Computed values

- NiGe(BO3)2 (R-3): the RPA on the rivals' mixture (on r2SCAN's orbitals) energy above the rivals' mixture by the RPA -8 meV per atom
- OsPtP4 (P21): the RPA on the rivals' mixture (on r2SCAN's orbitals) energy above the rivals' mixture by the RPA 78 meV per atom